At the r2SCAN+rVV10 level, the reaction O-SiH2(NEt2)* + N2O → O-SiH(NEt2)(OH)* + N2 (oxidant's insertion; following O-H* + SiH2(NEt2)2 → O-SiH2(NEt2)* + HNEt2; the grafted Si is bonded to one O of the surface) on low-cristobalite SiO2(101) with 4.9 single silanol groups per square nanometre (periodic surface cell, 1.63 nm²) shows a d(Si-O) of the new bond, product of 1.63 Å and a d(H-O) of the new bond, product of 0.96 Å.